RbInTe2 (space group I-4m2)
functional: DFT-HSE06
calculated bandgap: 1.40 eV